According to r2SCAN molecular dynamics, the recoil ejection of CH3 from the surface of α-cristobalite SiO2(101) with 4.9 OCH3 per nm² (kick along the outward normal to the group CH3 as a whole, which has 1 C-O bond to the surface and whose C lies 1.02 Å below the highest atom, 1.63 nm² cell at 0 K, one trajectory after a recoil of 6.186 eV) has a net rise of the CH₃ over the first 157.25 fs of 3.51 Å and a net rise of the CH₃ over the first 196.25 fs of 4.01 Å.
According to r2SCAN on r2SCAN+rVV10 geometries, one Cl2 molecule in porous organosilicate glass (SiCOH) with two methyl groups to three Si (modelled as Si27C18O45H54) (at one cell's bottleneck, centred 2.77 Å from the nearest atom of the undisturbed glass, closest contact Cl to H 2.62 Å) (remark: not checked against measurements; the glass is a bond-switching model; for the intact gas, which may also react with the glass; a lower path may be missing; the top is approximate, as no saddle converged) has a permeation activation energy EP (maximum along the most favorable pathway through the glass, measured from the free gas) of -0.07 eV and an overall diffusion barrier along the optimal minimum-energy path (MEP) through the glass, referenced to the lowest-energy site of 0.15 eV.
At the a collision-limit estimate on PBE0-D3(BJ) level, the gas-phase reaction TeCl(NH2) → TeCl + NH2 (remark: not checked against measurements; spin-orbit coupling is treated only roughly) shows an upper-bound log10 k(p→∞) at 200 °C, with k in s⁻¹ of -8.2, an upper-bound log10 k(p→∞) at 300 °C, with k in s⁻¹ of -3.7 and an upper-bound log10 k(p→∞) at 400 °C, with k in s⁻¹ of -0.6.
At the DD-PBE0 on HSE06 geometries level, As on Al's site in wurtzite AlN (P63mc) (charge +1, spin 1/2, about Cs symmetry, nucleus: As with 4 N at 1.92 to 2.04 Å, part of the defect, 2.04 Å from the atom with the most spin) (remark: this charge is never the stable one; the sign means little, as η is near 1) shows a ⁷⁵As nuclear quadrupole coupling constant of -13.0 MHz.